DFT-PBE predicts that a sheet of hafnium platinum sulfide (HfPtS4) has a calculated smallest direct gap of 1.139 eV. GFN1-xTB (tight binding) gives Ge5Si7 [P3m1] (remark: doubtful: the gap is so narrow that the bands may be inverted) a mean electron mass of 0.31 m_e. DFT-PBEsol predicts that manganese iron silicide (Mn3FeSi4) [R3] has a density of states within about 0.2 eV of the Fermi level of 0.762 states/eV per atom, a spin polarisation near the Fermi level of -39.45 % and a largest spin moment on one atom of 0.797 μB. PBE+D3(BJ) gives ordered In0.5Ga0.5Te [R3m] a density of 5.655 g/cm³, a mean distance to the nearest neighbour of 2.697 Å, a lattice constant a of 4.195 Å, a lattice constant c of 25.41 Å and a mean distance from the Te site to its 3 nearest neighbours of 2.775 Å. DFT-PBEsol predicts that InGa2As2Sb [P3m1] (-1.2% uniaxial strain along [1-100]) has an energy relative to the unstrained cell of 0.998 meV/atom and a uniaxial stress, positive in tension of -0.948 GPa. DFT-PBEsol predicts that tantalum tungsten silicide (TaWSi4) [Cmmm] has a lattice constant a of 4.576 Å, a lattice constant b of 7.978 Å, a lattice constant c of 4.573 Å, a density of 9.490 g/cm³ and a mean distance to the nearest neighbour of 2.645 Å. DFT-r2SCAN predicts that Ta2Mo2GeSi7 [Imm2] has a density of 8.044 g/cm³, a mean distance to the nearest neighbour of 2.647 Å, a lattice constant a of 4.604 Å, a lattice constant b of 4.605 Å, a lattice constant c of 16.03 Å and a mean distance from the Mo site to its 10 nearest neighbours of 2.663 Å. PET-MAD-S 1.6 (machine-learned potential) gives zinc blende AlP [F-43m] (+2.4% biaxial strain in the (110) plane) (remark: without LO-TO splitting) a top optical phonon of 421 cm-1. As measured, unstrained AlP (F-43m) has a zone-centre TO phonon of 54.6 meV (300 K). DFT-r2SCAN gives a sheet of MoSSe a lattice constant a of 3.251 Å, a lattice constant b of 5.626 Å, a mean distance to the nearest neighbour of 2.445 Å and a height between the outermost atoms of 3.344 Å. DFT (LDA) predicts that Zn6B2C3O3 [Pmm2] has a density of states within about 0.4 eV of the Fermi level of 0.190 states/eV per atom. DFT-PBEsol predicts that GeSb2O6 [R3] (on the lattice of SnSb2O6) has a shear modulus (Hill average) of 29.24 GPa, a Young's modulus (Hill average) of 70.46 GPa, an elastic constant C11 of 73.48 GPa, an elastic constant C12 of 36.96 GPa and an elastic constant C13 of -7.84 GPa. DFT-r2SCAN predicts that B5P3As2 [R3m] (+3% biaxial strain in the (0001) plane) has a lattice constant a of 3.376 Å, a lattice constant c of 39.94 Å, a density of 3.752 g/cm³, a mean distance to the nearest neighbour of 2.002 Å, a shortest distance from P to its first shell of neighbours of 1.952 Å and a longest distance from P to its first shell of neighbours of 2.048 Å.